DFT results

a regular Si-Si bond with added F near the interface of SiO2 on Si(001), 0.2 Å into the amorphous SiO2 from interface 2 / HSE06 (remark: one site in one model; the passivant doesn't stay bonded at the defect) / net spin moment (charge state -1) 0.00 μB / length of the F atom's shortest bond, to Si (charge state -1) 1.672 Å / intrinsic atomic orbital (IAO) charge of the F atom (charge state -1) -0.59 e
Hf(NEt2)4 adsorbed on Ru(0001), with a full layer of H in fcc hollows, non-dissociative adsorption, θ = 0.63 nm⁻² / rev-vdW-DF2 (remark: not checked against measurements; at best metastable, as a reacted form is lower in r2SCAN+rVV10) / adsorption energy (negative if bound) -1.10 eV
bond cleavage in Mo(NH$_{3}$)* yielding Mo(NH$_{2}$)* and H* on the Mo/N-terminated (001) facet of β-phase Mo$_{2}$N / RPBE//rev-vdW-DF2 (remark: the barrier may be too low, as DFT didn't follow the whole path) / activation barrier from the adsorbed reactant 0.79 eV
CHCCHCHCC adsorbed on Mo(111) / optB88-vdW//rev-vdW-DF2 (remark: the same calculation in rev-vdW-DF2 missed its lab check) / formation energy (against CH4(g) and H2(g)) 4.71 eV